Computed values

With DFT-LDA, we obtain for TaW (Pm-3m) a density of electronic states g(E) within roughly 0.2 eV on either side of the Fermi level of 0.657 states/eV per atom and a Fermi-surface average of v_F of 7.385 10⁵ m/s.
With GGA-PBE, we obtain for cubic perovskite neodymium cobaltite a density of electronic states g(E) within roughly 0.2 eV on either side of the Fermi level of 1.964 states/eV per atom, a degree of spin polarisation around E_F of 91.67 % and a highest spin magnetic moment among all atomic sites of 2.921 Bohr magnetons.